C6H4O4 [P21/c]
functional: M08-HX
theoretical band gap: 5.98 eV

PbFCl, 2D slab
functional: hybrid DFT (HSE06)
theoretical band gap: 4.58 eV

AgC$_{2}$N$_{3}$ [Pnma], under biaxial strain of +1.5% in the (001) plane
functional: SCAN
theoretical band gap: 3.96 eV

BiSbTe$_{2}$O$_{7}$ [C2/m]
functional: DFT (PBEsol)
theoretical band gap: 2.42 eV

Hg2Cd3Te5 [R3m], +1% biaxial strain in the (11-20) plane
functional: BLYP+D3(BJ)
theoretical band gap: 0.00 eV

UPdAs2 [P4/nmm]
functional: HSE12s
theoretical band gap: 0.00 eV

C$_{14}$H$_{10}$Ga$_{2}$Cl$_{4}$O$_{4}$ [P-1]
functional: vdW-DF3-opt2
theoretical band gap: 2.84 eV

ordered YSc$_{0.5}$Al$_{0.5}$N$_{2}$ [C2/m], uniaxial strain ε = +1% along [010]
functional: DFT-LDA
remark: doubtful: the gap is so narrow that the bands may be crossed or inverted
theoretical band gap: 0.10 eV

chalcopyrite CuGaS$_{2}$, -3% strain along [110], no Poisson relaxation
functional: GLLB-SC
theoretical band gap: 2.37 eV
expt.: unstrained CuGaS2 (chalcopyrite, I-42d): band gap 2.38 eV (298 K)

AuAgPdSn [Ama2]
functional: r²SCAN+rVV10
theoretical band gap: 0.00 eV

MgLa$_{2}$O$_{4}$ [Cmce], using the MgIn$_{2}$O$_{4}$ cell parameters
functional: DFT (r2SCAN)
theoretical band gap: 3.29 eV

ordered Ba$_{0.5}$Sr$_{0.5}$FeO$_{3}$ [P4/mmm], parallel magnetic moments
functional: SCAN+rVV10
theoretical band gap: 0.00 eV

ordered MgGe$_{0.5}$Si$_{0.5}$O$_{3}$ [Cc], uniaxial strain ε = -2.4% along [001]
functional: PBE0@PBE
theoretical band gap: 6.19 eV

monoclinic InGaAl2BSb5 [Cm]
functional: DFT (PBEsol)
remark: doubtful: the gap is so narrow that the bands may be crossed or inverted
theoretical band gap: 0.02 eV

Sc3GaAl2N6 [Cm], -0.8% uniaxial strain along [001]
functional: hybrid DFT (HSE06)
theoretical band gap: 3.48 eV

AgGaSeSO$_{8}$ [Cm]
functional: DFT (PBEsol)
theoretical band gap: 1.37 eV